First-principles data

clean TiN(100), reaction Ru(dmbd)(CO)3 → Ru(dmbd)(CO)2* + CO* (Ru(dmbd)(CO)3 = tricarbonyl(2,3-dimethylbutadiene)ruthenium) at a full inhibitor layer of butylphosphonic acid (bound by BuPO3H2 → PC4H10O3* + ½ H2; 5.6 per nm²), less one molecule per cell,, 1.78 nm² surface unit cell, gas-phase pressure of 10 Pa by transition-state theory on rev-vdW-DF2//r²SCAN+rVV10 (remark: not checked against measurements; from a constrained structure, not a true saddle; its electronic state is in doubt; with estimated vibrations) => Arrhenius parameter Ea for the rate constant from the adsorbed state at 250 °C 4.82 eV, lg(k/s⁻¹) for the reaction starting from the adsorbed state, 250 °C -34.6
amorphous SiO₂ with 4.1×10¹⁴ OH/cm², reaction O-H* + Ge2H6 → O-GeH2(GeH3)* + H2, 1.45 nm² surface unit cell, gas-phase pressure of 10 Pa by transition-state theory on HSE06-D3(BJ)//r²SCAN+rVV10 (remark: r2SCAN+rVV10 missed its lab check on sticking probabilities; one patch of a glass that a learned potential made; the slab has a lower form) => Arrhenius parameter Ea for the rate constant from the adsorbed state at 250 °C 1.84 eV, lg(k/s⁻¹) for the reaction starting from the adsorbed state, 250 °C -6.1, log10 of the back-reaction rate constant in s⁻¹ at 250 °C -6.4, log10 γ (γ = reaction probability per collision) at 250 °C -16.1
clean W(110) surface, reaction Ru(EtCp)2 → C14H17Ru* + H* (by C-H scission; Ru(EtCp)2 = bis(ethylcyclopentadienyl)ruthenium) at a full inhibitor layer of trimethoxy(propyl)silane (bound by Si(nPr)(OMe)3 → SiC5H13O2* + CH2O* + ½ H2; 2.0 per nm²), 1.48 nm² surface unit cell, gas-phase pressure of 10 Pa by transition-state theory on optB88-vdW//r²SCAN+rVV10 (remark: not checked against measurements; the inhibitors move aside, over an unknown barrier; with estimated vibrations) => Arrhenius parameter Ea for the rate constant from the adsorbed state at 250 °C 1.21 eV, lg(k/s⁻¹) for the reaction starting from the adsorbed state, 250 °C 1.0, log10 of the back-reaction rate constant in s⁻¹ at 250 °C 3.7, log10 γ (γ = reaction probability per collision) at 250 °C -5.9
amorphous Si3N4 with 4.3 NH2 and 4.3 NH per nm², reaction [C2H2N3]* + HfCl4 → Cl* + [C2H2N3]HfCl3 at a full inhibitor layer of 1,2,4-triazole (bound by triazole + NH2* → C2H2N3* + NH3; 3.4 per nm²), less one molecule per cell,, 1.16 nm² cell, gas at 10 Pa by transition-state theory on rev-vdW-DF2//r²SCAN+rVV10 (remark: not checked against measurements; from a constrained structure, not a true saddle; its edge-sharing tetrahedra may be unusually reactive; one patch of a glass that a learned potential made; the slab has a lower form; with estimated vibrations) => Arrhenius parameter Ea for the rate constant from the adsorbed state at 250 °C 2.25 eV, lg(k/s⁻¹) for the reaction starting from the adsorbed state, 250 °C -8.6, log10 of the back-reaction rate constant in s⁻¹ at 250 °C 3.6, log10 γ (γ = reaction probability per collision) at 250 °C -8.1
clean Cu(111) surface, reaction Hf(OiPr)4 → C12H27HfO4* + H* (by C-H scission; Hf(OiPr)4 = tetraisopropoxohafnium) at a full inhibitor layer of butanethiol (bound by BuSH → C4H9S* + ½ H2; 6.1 per nm²), less one molecule per cell,, 1.48 nm² surface unit cell, gas-phase pressure of 10 Pa by transition-state theory on optB88-vdW//r²SCAN+rVV10 (remark: not checked against measurements; an unconfirmed saddle; with estimated vibrations) => Arrhenius parameter Ea for the rate constant from the adsorbed state at 250 °C 1.73 eV, lg(k/s⁻¹) for the reaction starting from the adsorbed state, 250 °C -4.7, log10 γ (γ = reaction probability per collision) at 250 °C -13.5
amorphous Ta₂O₅ with 4.7×10¹⁴ OH/cm², reaction [C4H9S]* + MoO2Cl2 → Cl* + [C4H9S]MoO2Cl at a full inhibitor layer of butanethiol (bound by BuSH + OH* → C4H9S* + H2O; 3.1 per nm²), 1.27 nm² surface unit cell, gas-phase pressure of 10 Pa by transition-state theory on HSE06-D3(BJ)//r²SCAN+rVV10 (remark: not checked against measurements; an unconfirmed saddle; one patch of a glass that a learned potential made; the slab has a lower form; with estimated vibrations) => Arrhenius parameter Ea for the rate constant from the adsorbed state at 400 °C 0.56 eV, lg(k/s⁻¹) for the reaction starting from the adsorbed state, 400 °C 9.0, log10 of the back-reaction rate constant in s⁻¹ at 400 °C 7.5, log10 γ (γ = reaction probability per collision) at 400 °C -1.4
amorphous HfO₂ with 6.7×10¹⁴ OH/cm², reaction O-H* + Hf(NEtMe)4 → O-Hf(NEtMe)3* + HNEtMe (Hf(NEtMe)4 = tetrakis(ethylmethylamido)hafnium) at a full inhibitor layer of acetylacetone (enol) (bound by Hacac + OH* → C5H7O2* + H2O; 3.3 per nm²), less one molecule per cell,, 1.19 nm² surface unit cell, gas-phase pressure of 10 Pa by transition-state theory on HSE06-D3(BJ)//r²SCAN+rVV10 (remark: not checked against measurements; crowded by its periodic images; one patch of a glass that a learned potential made; with estimated vibrations) => Arrhenius parameter Ea for the rate constant from the adsorbed state at 250 °C 1.82 eV, lg(k/s⁻¹) for the reaction starting from the adsorbed state, 250 °C -9.6
clean Mo(110) surface, reaction HfCp(OMe)3 → C8H13HfO3* + H* (by C-H scission; HfCp(OMe)3 = (cyclopentadienyl)trimethoxohafnium), 1.12 nm² surface unit cell, gas-phase pressure of 10 Pa by transition-state theory on r²SCAN+rVV10 (remark: this method missed its lab check on sticking probabilities) => Arrhenius parameter Ea for the rate constant from the adsorbed state at 250 °C 0.18 eV, log10 of the attempt frequency for reaction from the adsorbed state in s⁻¹ at 250 °C 12.4, lg(k/s⁻¹) for the reaction starting from the adsorbed state, 250 °C 10.7, log10 of the back-reaction rate constant in s⁻¹ at 250 °C 4.9, log10 γ (γ = reaction probability per collision) at 250 °C 0.0